Calculated properties

Si–O bond-breaking reaction in the etching of SiO$_2$ by aqueous HF$_2$⁻ with NH$_4$⁺, modeled by the SiF$_3$-OSiH$_3$ cluster, 3 extra explicit H2O, [preassociated etchant] = 1 M, associative mechanism | ωB97M-V/SMD//B3LYP-D4 (remark: this method missed its lab check) | gas-phase electronic energy component of the Gibbs free energy of activation at 25 °C: -47.0 kJ/mol | implicit solvation term in ΔG‡ (25 °C): 9.9 kJ/mol | vibrational zero-point term in the activation Gibbs energy at T = 25 °C: 6.0 kJ/mol | thermal enthalpy part of the Gibbs energy barrier at 25 °C: 1.2 kJ/mol | entropic contribution (−TΔS‡) to the Gibbs free energy of activation at 25 °C: 50.9 kJ/mol
single gas-phase pair of neutral Be and La atoms, lowest-energy state found, with respect to the isolated atoms | scalar-relativistic r2SCAN (remark: not checked against measurements; r2SCAN's free La atom has a configuration that isn't the lowest in CCSD(T)) | interaction energy at a separation of 0.7 Å: 180.5 eV | interaction energy at a separation of 0.8 Å: 116.1 eV | interaction energy at a separation of 0.9 Å: 77.46 eV | interaction energy at a separation of 1 Å: 52.29 eV | interaction energy at a separation of 1.1 Å: 35.04 eV | interaction energy at a separation of 1.2 Å: 23.19 eV
rutile TiO$_2$ with 1 Ti replaced by In and 1 by Sb in a supercell of 8 formula units, most stable ordering identified (Cm), optimized at zero stress, undistorted rutile axes labeled so that a ≤ b | LDA (remark: not checked against measurements) | cell parameter a: 4.610 angstrom | unit cell parameter b: 4.610 angstrom | unit cell parameter c: 2.988 angstrom | cell volume per formula unit: 31.75 Å³ | maximum deviation from 90° of the angles between lattice vectors: 0.1 degrees
polar orthorhombic (Pca21) Hf0.5Zr0.5O2 with Y on 6.25% of the cation sites and compensating vacancies on 1.56% of the O sites, stress-free, one quasi-random Hf15Zr15Y2O63 cell, uniform polarization reversal with oxygen crossing the cation planes, through Pbcm | HSE06 on r2SCAN+rVV10 geometries | theoretical band gap (at the transition state): 4.86 eV